GGA-PBEsol gives a (100)-oriented surface of orthorhombic In2TiO3 in Pnma (slab thickness = 6.0 Å) a surface energy of 0.36 J/m2.
SG4 predicts that a freestanding sheet of monoclinic NaTaBr6 in C2/m (1L) has an ionization energy of 6.77 eV.
GGA-PBEsol gives hexagonal YPd2Sb in P63/mmc an elastic constant C33 of 155.8 GPa, an elastic constant C44 of 39.41 GPa, a Poisson's ratio (Hill average) of 0.347, a longitudinal speed of sound in a polycrystal of 4.436 km/s, a transverse speed of sound in a polycrystal of 2.149 km/s and an elastic Debye temperature of 266.5 K.
HSEsol gives the (110) surface of YAlO3 in Pmc21 (11.8 Å film) a calculated smallest direct gap of 5.371 eV.
HSE predicts that tetragonal CsCuO in I4/mmm has a shear modulus (Hill average) of 8.76 GPa, a Young's modulus (Hill average) of 23.55 GPa, an elastic constant C11 of 40.62 GPa, an elastic constant C12 of 16.96 GPa, an elastic constant C13 of 16.74 GPa and an elastic constant C33 of 44.25 GPa.
GGA-PBEsol gives tetragonal Y5Ru4Ga in P4/mmm (remark: doubtful) a density of states within about 0.2 eV of the Fermi level of 0.703 states/eV per atom.
HSE predicts that a (11-20)-oriented surface of hexagonal Hf4GaSnN2 in P-6m2 (slab thickness = 6.4 Å) has a work function of 3.65 eV.
PET-OMat-S+D3(BJ) (machine-learned potential) predicts that a neutral indium vacancy (V_In) (site 3 of 7) in triclinic ordered In0.875Ga0.125Se0.5S0.5 in P1 (32-atom cell, chemical potentials of the pure elements) has a formation energy of 2.19 eV.
r²SCAN predicts that C substituting for O (6-fold site) in BaZrO3 in I4/mcm (1 in 24) (remark: doubtful) has a largest spin moment on one atom of 1.168 μB.
HSEsol gives a (010)-oriented surface of monoclinic BaCuBiSe3 in P21/m (slab thickness = 6.2 Å) a calculated smallest direct gap of 1.546 eV.
HSE predicts that a (010)-oriented surface of orthorhombic MgHgZnS3 in Imm2 (slab thickness = 4.0 Å) has a calculated band gap of 2.98 eV.
GGA-PBEsol gives triclinic Sc10FeRu in P-1 a density of states within about 0.4 eV of the Fermi level of 1.187 states/eV per atom, a shear modulus (Hill average) of 35.26 GPa, a Young's modulus (Hill average) of 89.92 GPa, a highest zone-centre vibration of the computed cell of 268.9 cm⁻¹, an energy of mixing from Sc5Fe and Sc5Ru in the C2/m structure of 2.343 meV/atom and a Poisson's ratio (Hill average) of 0.275.
HSE predicts that Ge substituting for Sn in pyrite-type SnO2 in Pa-3 (1 in 16) has a lattice constant a of 5.062 Å, a mean distance from the doped site to its 6 nearest neighbours of 1.945 Å and a change in volume per atom of -1.445 %.
WC gives MnFe in P-3m1 a density of states within about 0.4 eV of the Fermi level of 1.130 states/eV per atom.
r²SCAN predicts that a (11-20)-oriented surface of rhombohedral Rh3Co4 in R-3m (slab thickness = 5.2 Å) has a net magnetic moment of 1.61 μB/atom.
GGA-PBEsol gives a (100)-oriented surface of orthorhombic LaPt2Ge in Pnma (slab thickness = 3.8 Å) (remark: doubtful) a density of states within about 0.2 eV of the Fermi level of 0.580 states/eV per atom.